[optB88-vdW] MgBi2O6 (P42/mnm), +2% uniaxial strain along [001]: strain energy per atom = 3.175 meV atom⁻¹, applied uniaxial stress (σ > 0 for tension) = 3.704 GPa
[rSCAN] TiVW2 (F-43m): atomic volume = 15.3 Å^3/atom